Formula	Case	Functional	Remark	Surface work function [eV]	Work function change relative to the unmodified surface [eV]
Al(110) + 13.3 O/nm² (adsorbed on the bare surface)	0.90 nm² cell	RPBE//r2SCAN+rVV10	a rebuilt layer, which a real surface needn't reach; r2SCAN+rVV10 missed its lab check on level shifts	4.21	0.18